We ran PBEsol+DMFT on a Mo_Nb center in triclinic NbSe2Cl2 (P-1) (1 in 6) and found that its maximum long-time d-shell magnetic moment in the paramagnetic phase is 1.025 μB and its maximum instantaneous local moment of a d shell is 1.840 μB.
We ran PBEsol+DMFT on tetragonal Rh3CoAl4 (P4/mmm) and found that its maximum long-time d-shell magnetic moment in the paramagnetic phase is 0.260 μB and its maximum instantaneous local moment of a d shell is 1.357 μB.
When the (001) surface of Zr2CrN3 (Immm) (9.3 Å film) is calculated with PBEsol+DMFT, the maximum long-time d-shell magnetic moment in the paramagnetic phase is 2.799 μB and the maximum instantaneous local moment of a d shell is 3.104 μB.
We ran PBEsol+DMFT on L12 Fe3Pt and found that its maximum long-time d-shell magnetic moment in the paramagnetic phase is 2.274 μB and its maximum instantaneous local moment of a d shell is 2.642 μB.
When tetragonal TaPd8 (100) (I4/mmm) (8.2 Å film) is calculated with PBEsol+DMFT, the maximum long-time d-shell magnetic moment in the paramagnetic phase is 0.044 μB, the maximum instantaneous local moment of a d shell is 0.730 μB and the quasi-particle mass in units of the bare band mass is 1.049.
We ran PBEsol+DMFT on VFePt2 (Pmmn) and found that its maximum long-time d-shell magnetic moment in the paramagnetic phase is 1.762 μB and its maximum instantaneous local moment of a d shell is 2.343 μB.
When orthorhombic CrCoP (010) (Pnma) (5.2 Å film) is calculated with PBEsol+DMFT, the maximum long-time d-shell magnetic moment in the paramagnetic phase is 3.459 μB and the maximum instantaneous local moment of a d shell is 3.704 μB.
When an Y_Tb center in tetragonal TbCoC (P42/mmc) (25% Y) is calculated with PBEsol+DMFT, the maximum long-time d-shell magnetic moment in the paramagnetic phase is 0.574 μB and the maximum instantaneous local moment of a d shell is 1.518 μB.